Calculated properties

LC-ωPBE-D3(BJ)/SMD//B3LYP-D4 with no outer waters gives [Sn(C2O4)(OH)2(H2O)2](aq) + C2H2O4 ⇌ [Sn(C2O4)2(H2O)2](aq) + 2 H2O (ligand, in any protonation state: oxalate) (remark: not checked against measurements, and ωB97M-V/SMD's mean absolute error on binding constants is 9.3 log units) a log K at 25 °C of 2.9. rev-vdW-DF2 gives Al(CH3)2Cl on Al/Ni-terminated NiAl(110) with 22.4 preadsorbed Ni atoms per nm² (periodic surface cell of 0.94 square nanometres) (remark: the surface itself rearranges; the program warned about an electronic state; the layer rearranges into a higher form than its reference, and a lower one may exist) a net charge of the adsorbed species by Bader analysis of 0.36 e, an adsorption-induced work function change of -0.75 eV and a maximum harmonic vibrational wavenumber of the adsorbate of 3020 cm^-1. r²SCAN gives a substitutional Bi impurity at the La site (Bi_La) in A-type lanthanum(III) oxide (total magnetic moment 0 μB for q = +2 and 1 μB for q = +1) (remark: one charge is never the lowest (negative U); one vibration describes it poorly; such barriers missed their lab check, and real ones can be far lower) a height of the crossing point above the initial-state minimum in the configuration coordinate diagram, electron capture at q = +2 of 1.18 eV. PBE0-D3(BJ)/SMD//B3LYP-D4 with no outer waters and a literature proton hydration energy predicts that the aqueous half-reaction [Co(C2O4)(H2O)4]⁺ + e⁻ ⇌ [Co(C2O4)(H2O)4] (ligand, in any protonation state: oxalate) (remark: the same calculation in ωB97M-V/SMD missed its lab check; the method's mean absolute error on like measurements is 0.38 V) has a standard potential E° vs. SHE of 1.96 V. optB86b-vdW on r2SCAN geometries gives a substitutional Bi impurity at the Si site (Bi_Si) in dipalladium silicide (space group P-62m) (lowest of the nonequivalent sites, elemental-reference or zero-vacancy-energy bounds for the rich limits, equilibrium with other compounds disregarded) (remark: not checked against measurements) a defect formation energy of dissolved Bi, Pd-rich chemical potentials, bulk Bi reference of -0.33 eV and a defect formation energy of dissolved Bi, Si-rich chemical potentials, bulk Bi reference of 1.69 eV. RPBE gives an As dangling bond (back-bonds to one As, one Ga and one In) near Al2O3 on In0.5Ga0.5As(001) with an As-terminated surface (1.4 Å into the In0.5Ga0.5As from interface 2, the lower As-terminated (001) face of In0.5Ga0.5As against Al2O3, total charge 0, reaction: among the atoms of As-H + HF, a step that breaks As-H, As-H and Al-F and forms As-F and H-H) (remark: one path at one site in one model; not checked against measurements) a reactant-state energy measured from the neutral passivated site and a gas-phase HF molecule at infinite separation of -0.94 eV. TASK predicts that defect complex V_O + 2 F near the heterointerface of an amorphous HfO2 film on amorphous InGa3Zn2O8 (in the amorphous HfO2, 0.1 Å away from interface 2) (remark: one site in one model; a metastable level in HSE06; the glass itself may hold the carrier; includes a wider rearrangement of the stack; involves a charge at which the stack's own anions bond to each other; the same calculation in HSE06 missed its lab check) has an ε(+2/+1) − E_VBM, a-InGa3Zn2O8 of 0.11 eV. r2SCAN on HSE06 geometries gives a substitutional Ti impurity at the Si site paired with a N interstitial (Ti_Si–N_i) in 4H-carborundum (4H polytype, charge +2, spin 1/2, on the quasi-cubic site of Si, about Cs symmetry, nucleus: Si with 1 N at 1.83 Å and 3 C at 1.83 to 1.88 Å, 1.83 Å from the atom with the most spin) (remark: the isotropic part lacks core polarization) an A_iso(²⁹Si) of 11.8 MHz and a silicon-29 dipolar hyperfine coupling constant (A∥ − A_iso)/2 of 0.18 MHz. r2SCAN on HSE06 geometries gives a substitutional F impurity at the N site paired with a substitutional Li impurity at the Ga site (F_N–Li_Ga) in alpha-gallium mononitride (charge +1, spin 1/2, about Cs symmetry, nucleus: N with 4 Ga at 1.94 to 1.95 Å, 3.0 Å from the atom with the most spin) (remark: in a test radical the isotropic part was over 25% off the all-electron value) an isotropic part of the nitrogen-14 hyperfine tensor of 4.17 MHz and an axial part b of the ¹⁴N hyperfine interaction (A∥ = a_iso + 2b) of 3.08 MHz. PBEsol predicts that the band of the Si-O stretch of O bonded to Hf and Si (mixed with the symmetric N-C stretch of CH3 bonded to N; the lower in wavenumber of 2 such; one mode per cell) at the reacting site after the step Hf-O-H* + SiH(NMe2)3 → Hf-O-SiH(NMe2)2* + HNMe2 (earlier: HfCl4 binds at O-H and loses Cl as HCl, then H2O replaces the grafted group's Cl with OH, releasing HCl (three times)) on hydroxylated (101) face of α-cristobalite SiO2 with 4.9 OH nm⁻² present as single silanols (slab model with a cell area of 1.6 nm²) (remark: not checked against measurements; the product may have lower forms; rough, from few k-points) has an in-plane IR intensity per cell (x + y) of 110 km/mol. PBEsol gives diffusion of Zn along the Cu(111)–TaN(0001) coincidence boundary, with Ta-terminated WC-type TaN (commensurate 4:3 interface supercell, rotated 30°, TaN strained -0.6%/-0.6%) (remark: the same calculation in r2SCAN missed its lab check; an idealized interface; may depend on the cell's width) an Em of the Zn–vacancy complex on Cu sites, ∥ [-101] of 0.63 eV and an Em of the Zn–vacancy complex on Cu sites, ∥ [1-21] of 0.63 eV. HSE06-D3(BJ)//r2SCAN+rVV10 with a ωB97M-V cluster correction predicts that the etch step (*Si)2(*SiH)Si• + Br2(g) → (*Si)2(*SiH)SiBr + Br(g) (the dangling bond taking Br from Br2) on (2×1) Si(100) with one hydrogen atom chemisorbed on each atom of the surface dimers (lateral cell size: 1.18 nm²) (remark: not checked against measurements; its electronic state is in doubt) has an E_des of the gaseous product of 0.37 eV.